DFT results

RPBE//rev-vdW-DF2 gives the dissociation of adsorbed CH3C(CH)OH into adsorbed CH3C(CH)O and H on Cu(111) an E_a from the adsorbed reactant of 0.94 eV.